DFT results

We ran r²SCAN+rVV10 on Ga2Te3 (space group Cc, #9) (for T = 600 K) and found that its frequency ω at which the normalized cumulative κL reaches 50% is 30 cm⁻¹ and its frequency ω at which the normalized cumulative κL reaches 90% is 67 cm⁻¹.